We ran r²SCAN+U on ZrTiMoO$_{6}$ [Pc] and found that its number of 2p electrons per oxygen atom in filled states is 4.9 and its occupied O 2p band center relative to the valence band maximum is -3.75 eV.
We ran DFT-r2SCAN on PaNH$_{2}$ [Pmmn] and found that its number of 1s electrons per hydrogen atom in filled states is 1.0 and its occupied H 1s band center relative to the valence band maximum is -4.00 eV.
When AcHg2Al2 [P4/nmm] is calculated with DFT-r2SCAN, the number of 6d electrons per actinium atom in filled states is 2.5, the occupied Ac 6d band center relative to the Fermi level is -2.57 eV, the number of 5f electrons per actinium atom in filled states is 0.5, the occupied Ac 5f band center relative to the Fermi level is -3.16 eV, the number of 5d electrons per mercury atom in filled states is 9.8 and the occupied Hg 5d band center relative to the Fermi level is -8.17 eV.
When KPrCr$_{2}$O$_{8}$ [P$\bar{3}$m1] is calculated with DFT-r2SCAN, the number of 3p electrons per potassium atom in filled states is 6.0, the occupied K 3p band center relative to the valence band maximum is -10.84 eV, the number of 5d electrons per praseodymium atom in filled states is 1.1, the occupied Pr 5d band center relative to the valence band maximum is -2.61 eV, the number of 3d electrons per chromium atom in filled states is 3.9 and the occupied Cr 3d band center relative to the valence band maximum is -3.40 eV.
When Mn$_{2}$ZnGa$_{2}$ [C2/m] is calculated with DFT-r2SCAN, the number of 3d electrons per manganese atom in filled states is 5.6, the occupied Mn 3d band center relative to the Fermi level is -3.19 eV, the number of 3d electrons per zinc atom in filled states is 10, the occupied Zn 3d band center relative to the Fermi level is -7.54 eV, the number of 4s electrons per gallium atom in filled states is 1.3 and the occupied Ga 4s band center relative to the Fermi level is -6.60 eV.
We ran r²SCAN+U on CsCrF$_{6}$ [R$\bar{3}$m] and found that its number of 5p electrons per cesium atom in filled states is 6.0, its occupied Cs 5p band center relative to the valence band maximum is -4.55 eV, its number of 3d electrons per chromium atom in filled states is 3.6, its occupied Cr 3d band center relative to the valence band maximum is -4.44 eV, its number of 2p electrons per fluorine atom in filled states is 5.5 and its occupied F 2p band center relative to the valence band maximum is -2.82 eV.
When Sc$_{6}$SbAs$_{3}$S$_{2}$ [C2/m] is calculated with DFT-r2SCAN, the number of 4s electrons per arsenic atom in filled states is 1.6, the occupied As 4s band center relative to the Fermi level is -11.49 eV, the number of 4p electrons per arsenic atom in filled states is 4.1, the occupied As 4p band center relative to the Fermi level is -3.35 eV, the number of 3p electrons per sulfur atom in filled states is 4.8 and the occupied S 3p band center relative to the Fermi level is -5.09 eV.
We ran r²SCAN+rVV10 on Sr$_{2}$Au$_{4}$SnSb$_{3}$ [P$\bar{4}$m2] and found that its number of 5d electrons per gold atom in filled states is 9.7, its occupied Au 5d band center relative to the Fermi level is -5.09 eV, its number of 5s electrons per tin atom in filled states is 1.7, its occupied Sn 5s band center relative to the Fermi level is -7.07 eV, its number of 5p electrons per tin atom in filled states is 2.9 and its occupied Sn 5p band center relative to the Fermi level is -3.30 eV.
We ran DFT-r2SCAN on LaRhIrO$_{6}$ [P$\bar{3}$1c] and found that its number of 5d electrons per lanthanum atom in filled states is 1.0, its occupied La 5d band center relative to the valence band maximum is -4.14 eV, its number of 4f electrons per lanthanum atom in filled states is 0.2, its occupied La 4f band center relative to the valence band maximum is -2.80 eV, its number of 4d electrons per rhodium atom in filled states is 7.0 and its occupied Rh 4d band center relative to the valence band maximum is -2.84 eV.
When La2Co3Sn [R-3m] is calculated with DFT-r2SCAN, the number of 5d electrons per lanthanum atom in filled states is 2.5, the occupied La 5d band center relative to the Fermi level is -2.23 eV, the number of 4f electrons per lanthanum atom in filled states is 0.2, the occupied La 4f band center relative to the Fermi level is -1.45 eV, the number of 3d electrons per cobalt atom in filled states is 7.7 and the occupied Co 3d band center relative to the Fermi level is -2.30 eV.
When LaPd2PtP [P4/nmm] is calculated with DFT-r2SCAN, the number of 5d electrons per lanthanum atom in filled states is 1.9, the occupied La 5d band center relative to the Fermi level is -3.48 eV, the number of 4f electrons per lanthanum atom in filled states is 0.2, the occupied La 4f band center relative to the Fermi level is -2.56 eV, the number of 4d electrons per palladium atom in filled states is 9.2 and the occupied Pd 4d band center relative to the Fermi level is -3.28 eV.
We ran DFT-r2SCAN on CrB-type YGe and found that its number of 4d electrons per yttrium atom in filled states is 2.1, its occupied Y 4d band center relative to the Fermi level is -2.15 eV, its number of 4s electrons per germanium atom in filled states is 1.3, its occupied Ge 4s band center relative to the Fermi level is -8.80 eV, its number of 4p electrons per germanium atom in filled states is 2.9 and its occupied Ge 4p band center relative to the Fermi level is -2.80 eV.
We ran r²SCAN+rVV10 on AsCl$_{3}$ [P2$_{1}$2$_{1}$2$_{1}$] and found that its number of 4s electrons per arsenic atom in filled states is 1.8, its occupied As 4s band center relative to the valence band maximum is -9.14 eV, its number of 4p electrons per arsenic atom in filled states is 2.4, its number of 3p electrons per chlorine atom in filled states is 5.3 and its occupied Cl 3p band center relative to the valence band maximum is -1.89 eV.
When Fe$_{2}$Ni$_{3}$Pt$_{3}$ [Pmmm] is calculated with DFT-r2SCAN, the number of 3d electrons per iron atom in filled states is 6.4, the occupied Fe 3d band center relative to the Fermi level is -4.02 eV, the number of 3d electrons per nickel atom in filled states is 8.8, the occupied Ni 3d band center relative to the Fermi level is -2.27 eV, the number of 5d electrons per platinum atom in filled states is 9.0 and the occupied Pt 5d band center relative to the Fermi level is -3.98 eV.
When NaCeRhH$_{6}$ [F$\bar{4}$3m] is calculated with DFT-r2SCAN, the number of 5d electrons per cerium atom in filled states is 1.8, the occupied Ce 5d band center relative to the Fermi level is -4.73 eV, the number of 4f electrons per cerium atom in filled states is 1.3, the occupied Ce 4f band center relative to the Fermi level is -0.72 eV, the number of 4d electrons per rhodium atom in filled states is 8.2 and the occupied Rh 4d band center relative to the Fermi level is -4.65 eV.
We ran r²SCAN+rVV10 on RbCuHfTe2Se [Cmcm] and found that its number of 4p electrons per rubidium atom in filled states is 6.0, its occupied Rb 4p band center relative to the valence band maximum is -11.92 eV, its number of 3d electrons per copper atom in filled states is 9.8, its occupied Cu 3d band center relative to the valence band maximum is -2.68 eV, its number of 5d electrons per hafnium atom in filled states is 2.8 and its number of 5s electrons per tellurium atom in filled states is 1.8.
When Ti$_{2}$Ni$_{2}$Ir$_{2}$ZnAl [P$\bar{4}$m2] is calculated with DFT-r2SCAN, the number of 3d electrons per titanium atom in filled states is 2.9, the occupied Ti 3d band center relative to the Fermi level is -2.78 eV, the number of 3d electrons per nickel atom in filled states is 8.9, the occupied Ni 3d band center relative to the Fermi level is -2.30 eV, the number of 5d electrons per iridium atom in filled states is 8.1 and the occupied Ir 5d band center relative to the Fermi level is -3.53 eV.
We ran DFT-r2SCAN on SrPdAg2In [Imm2] and found that its number of 5p electrons per indium atom in filled states is 2.3 and its occupied In 5p band center relative to the Fermi level is -2.69 eV.
When C$_{13}$H$_{12}$Br$_{2}$N$_{2}$OZn [P$\bar{1}$] is calculated with r²SCAN+rVV10, the number of 2p electrons per nitrogen atom in filled states is 3.1, the occupied N 2p band center relative to the valence band maximum is -5.60 eV, the number of 1s electrons per hydrogen atom in filled states is 0.7, the occupied H 1s band center relative to the valence band maximum is -5.59 eV, the number of 3d electrons per zinc atom in filled states is 10 and the occupied Zn 3d band center relative to the valence band maximum is -5.05 eV.
When K₃PuNb₂O₉ [P3̄m1] is calculated with r²SCAN+U, the number of 4d electrons per niobium atom in filled states is 2.5, the occupied Nb 4d band center relative to the valence band maximum is -3.65 eV, the number of 2p electrons per oxygen atom in filled states is 4.9 and the occupied O 2p band center relative to the valence band maximum is -2.20 eV.
When Cs$_{3}$Bi(PO$_{4}$)$_{2}$ [P$\bar{3}$m1] is calculated with DFT-r2SCAN, the number of 3p electrons per phosphorus atom in filled states is 1.1, the occupied P 3p band center relative to the valence band maximum is -4.62 eV, the number of 2p electrons per oxygen atom in filled states is 5.1 and the occupied O 2p band center relative to the valence band maximum is -2.34 eV.
When Ba₄YCuW₂O₁₂ [P4/mmm] is calculated with DFT-r2SCAN, the number of 5d electrons per tungsten atom in filled states is 3.0, the occupied W 5d band center relative to the valence band maximum is -6.66 eV, the number of 2p electrons per oxygen atom in filled states is 5.0 and the occupied O 2p band center relative to the valence band maximum is -4.71 eV.
We ran r²SCAN+rVV10 on Bi$_{2}$TeS$_{5}$ [Cmcm] and found that its number of 3p electrons per sulfur atom in filled states is 4.6 and its occupied S 3p band center relative to the valence band maximum is -2.11 eV.
We ran DFT-r2SCAN on LaNi$_{9}$Ge$_{2}$ [I4$_{1}$/amd] and found that its number of 5d electrons per lanthanum atom in filled states is 2.4, its occupied La 5d band center relative to the Fermi level is -2.81 eV, its number of 4f electrons per lanthanum atom in filled states is 0.2, its occupied La 4f band center relative to the Fermi level is -1.81 eV, its number of 3d electrons per nickel atom in filled states is 8.9 and its occupied Ni 3d band center relative to the Fermi level is -1.84 eV.